Simulation summary

Calculations on Cu₂Mg₃Si₄O₁₄ (C2/c, #15) with r²SCAN yield a mean Cu Bader volume of 8.7 Å3, a mean Mg Bader volume of 5.5 Å3, a mean Si Bader volume of 2.7 Å3 and a mean O Bader volume of 15.3 Å3.
With r²SCAN, we obtain for Mn4Ga11 (P-1) a mean Mn Bader volume of 12.7 Å3 and a mean Ga Bader volume of 16.3 Å3.
Calculations on ordered Mg₂In₁.₅Ga₁.₅ (I4̄3d, #220) with r²SCAN yield a mean Mg Bader volume of 8.2 Å3, a mean In Bader volume of 31.9 Å3 and a mean Ga Bader volume of 30.1 Å3.
With r2SCAN+U+rVV10, we obtain for Cs2VI5Cl (Cm) a mean Cs Bader volume of 37.8 Å3, a mean V Bader volume of 10.8 Å3, a mean I Bader volume of 46.1 Å3 and a mean Cl Bader volume of 33.8 Å3.